According to HSE, zirconium at the germanium position in ordered GeSe₀.₇₅S₀.₂₅ in #2 (an ordered alloy, on the 2i site with 1 S + 2 Se neighbours at a mean 2.53 Å) has a distance from the Zr atom to its nearest neighbour, S (charge +2) of 2.55 Å, a displacement of the Zr atom from the lattice site (charge +2) of 0.46 Å, a distance from the Zr atom to its nearest neighbour, S (charge +1) of 2.58 Å, a displacement of the Zr atom from the lattice site (charge +1) of 0.43 Å, a distance from the Zr atom to its nearest neighbour, S (charge 0) of 2.58 Å and a displacement of the Zr atom from the lattice site (charge 0) of 0.48 Å.
At the HSE level, Zr_W–H_ad defect pair in a free-standing trigonal-prismatic (2H) WS₂ monolayer (remark: the same atoms are lower as another defect; such sites, shapes and spins missed their lab check) shows a distance from the Zr atom to its nearest neighbour, S (charge -1) of 2.50 Å, a Bader charge of the Zr atom (charge -1) of 1.85 e, a distance from the H atom to its nearest neighbour, S (charge -1) of 1.35 Å, a height of the H atom above the sheet's outer atomic plane (charge -1) of 1.22 Å and a Bader charge of the H atom (charge -1) of 0.06 e.